With r²SCAN with HSE06 band edges, we obtain for Nb4N5 on a Ga2AsP(110) substrate (remark: this method failed its lab check) an n-type barrier height of 1.22 eV and a p-type barrier height of 0.59 eV.
Calculations on Ta5Sb4 on a Ge(110) substrate with r²SCAN with HSE06 band edges (remark: this method failed its lab check) yield an n-type barrier height of 0.60 eV and a p-type barrier height of 0.05 eV.
Calculations on P63/mmc InGaO3(11-20) on I-4 ZnIn2Se4(100) with r²SCAN+rVV10 yield a separation work of 0.36 J/m², a shortest nearest-neighbour distance across the interface of 2.78 Å and an interface dipole potential of 0.23 eV.
With r²SCAN, we obtain for Zr3Rh on top of amorphous HfSiO4 (remark: a learned potential made the glass) a work function of the metal surface exposed by separating the interface of 3.283 eV and an unrelaxed work of separation of 2.624 J/m².
Calculations on the Zn0.6875Cd0.3125S0.8125Se0.1875–Hg0.3125Mg0.6875S heterointerface, (110) orientation, at the in-plane lattice constant of ZnSe with HSE06 + SOC yield a conduction band step from the first layer to the second layer of -0.168 eV, a valence band step from the second layer to the first layer of 0.296 eV, a calculated energy gap of the first layer of 2.461 eV and a calculated energy gap of the second layer of 2.589 eV.
Calculations on Fm-3m LaS(100) on F-43m GaP(110) with r²SCAN+rVV10 yield a shortest nearest-neighbour distance across the interface of 2.81 Å and an interface dipole potential of -3.22 eV.
With r²SCAN, we obtain for ErAs(001)//GaAs(001) interface (As-terminated), In_Ga substitutional (1.56 × 10¹⁴ atoms per square centimeter) (remark: the Fermi level reaches a band edge; an idealized interface; this method failed its lab check on Si and Ge) a ΔφBn, doped minus clean interface of 0.00 eV.
With HSE06 + SOC, we obtain for Mg0.125Zn0.875O/Mg0.3125Zn0.6875O on GaN(0001) a conduction band step from the first layer to the second layer of 0.251 eV, a calculated energy gap of the first layer of 2.728 eV and a calculated energy gap of the second layer of 3.141 eV.
Calculations on F-43m CdSe(110) on F-43m ZnTe(110) with r²SCAN+rVV10 yield a separation work of 0.94 J/m², a smallest atom-to-atom distance between the two slabs of 2.44 Å and an interface dipole energy of -0.03 eV.
Calculations on a C-type Gd2O3(110)/orthorhombic Sb2S3(100) junction with r²SCAN+rVV10 yield a separation work of 0.63 J/m², a shortest nearest-neighbour distance across the interface of 2.01 Å and an interface dipole potential of -1.31 eV.
With r²SCAN with HSE06 band edges, we obtain for V3Ge on a Ga2AsSb(001) substrate (remark: this method failed its lab check) an n-type barrier height of 0.26 eV and a p-type barrier height of 0.16 eV.
Calculations on an amorphous Al0.9Mg0.1O1.45/4H-SiC stack with r²SCAN with hybrid band edges (remark: a learned potential made the glass) yield a valence band offset (hole barrier) of 3.188 eV.
Calculations on P63/mmc C(0001) on P42/m La2Pd2O5(100) with r²SCAN+rVV10 (remark: this method failed a lab check: work of separation) yield a separation work of 0.36 J/m².
With r²SCAN with HSE06 band edges, we obtain for ZrCu5 on 4H-SiC(000-1) (remark: this method failed its lab check) an n-type barrier height of 1.71 eV and a p-type barrier height of 1.43 eV.
Calculations on a vertical WTe2/WSSe heterostructure of monolayers with r²SCAN+rVV10 with HSE06 band edges (remark: this method failed a lab check: barrier for holes) yield a valence band step from the top layer to the bottom layer of -0.507 eV.
With r²SCAN+rVV10, we obtain for Fm-3m PbSe(110) on F-43m CdSe(110) a separation work of 0.80 J/m², a shortest nearest-neighbour distance across the interface of 2.68 Å and an interface dipole potential of -0.49 eV.
With r²SCAN+rVV10 with HSE06 band edges, we obtain for orthorhombic PrScO3(100) covered by cubic Laves phase ZrW2(100) (remark: this method failed a lab check: a barrier's change between two metals on one substrate; 4f levels left out) an n-type barrier height of 1.83 eV and a p-type barrier height of 4.24 eV.
With r²SCAN, we obtain for ZrAs on AlN(000-1) an interface energy per unit area of 2.15 J/m².
Calculations on P4/mmm TaRu(110) on P-1 Te3SeO8(001) with r²SCAN+rVV10 yield a shortest nearest-neighbour distance across the interface of 1.80 Å and an interface dipole potential of -0.03 eV.
Calculations on Pmmn Ag3Sn(100) on Fm-3m Mg2Sn(110) with r²SCAN+rVV10 with HSE06 band edges (remark: this method failed a lab check: a barrier's change between two metals on one substrate) yield an n-type barrier height of -0.04 eV and a p-type barrier height of 0.08 eV.
Calculations on a hexagonal AuSn(10-10)/monoclinic Pb2O3(10-1) junction with r²SCAN+rVV10 yield a shortest nearest-neighbour distance across the interface of 2.03 Å and an interface dipole potential of -0.39 eV.
With r²SCAN+rVV10 with HSE06 band edges, we obtain for the cubic BaS(100)/cubic RuSi(100) heterointerface a valence band step from the substrate to the film of -1.70 eV and a conduction band step from the substrate to the film of 0.67 eV.
Calculations on a cubic HfN(100)/cubic Th3P4(100) junction with r²SCAN+rVV10 (remark: this method failed a lab check: work of separation) yield a separation work of 1.76 J/m².
Calculations on cubic ZnSe(110) covered by NaCl-type LaBi(100) with r²SCAN+rVV10 with HSE06 band edges (remark: this method failed a lab check: a barrier's change between two metals on one substrate) yield an n-type barrier height of 0.73 eV and a p-type barrier height of 1.61 eV.
Calculations on an orthorhombic Al4CO4(010)/orthorhombic perovskite LaCrO3(110) junction with r²SCAN+rVV10 yield a separation work of 2.74 J/m², a shortest nearest-neighbour distance across the interface of 1.76 Å and an interface dipole potential of 1.74 eV.
Calculations on the rhombohedral InGaZnO4(11-20)/hexagonal BN(0001) heterointerface with r²SCAN+rVV10 with HSE06 band edges yield a valence band step from the substrate to the film of -0.22 eV and a conduction band step from the substrate to the film of -2.75 eV.
Calculations on an orthorhombic Pd2B(010)/orthorhombic PtO2(110) junction with r²SCAN+rVV10 (remark: this method failed a lab check: work of separation) yield a separation work of 2.62 J/m².
Calculations on B2O3(01−11) covered by Zn(0001) with r²SCAN+rVV10 (remark: this method failed a lab check: a work of adhesion's change between two substrates) yield an ideal work of separation (W_sep) of 0.29 J/m², a work of adhesion (capped at twice the metal surface energy) of 0.29 J/m² and a Young–Dupré contact angle of 119 °.
With r²SCAN+rVV10, we obtain for a NaCl-type PaAs(100)/cubic InP(100) junction (remark: this method failed a lab check: work of separation) a separation work of 1.72 J/m².
With r²SCAN, we obtain for Y2Au on F-terminated diamond(001) an interface energy per unit area of -3.15 J/m².
Calculations on Sb in place of Si at the interface of MoSi2(001) on Si(110) (1.59×10¹⁴ per cm²) with HSE06 (remark: an idealized interface; the same calculation in r2SCAN failed its lab check) yield an n-type Schottky barrier ΦBn of 0.52 eV and a hole Schottky barrier height of 0.63 eV.
Calculations on TiC(001) covered by Ga(010) with r²SCAN+rVV10 yield an ideal work of separation (W_sep) of 1.94 J/m², a work of adhesion (capped at twice the metal surface energy) of 1.94 J/m², a Young–Dupré contact angle of 62 ° and a separation between the metal and substrate slabs of 1.95 Å.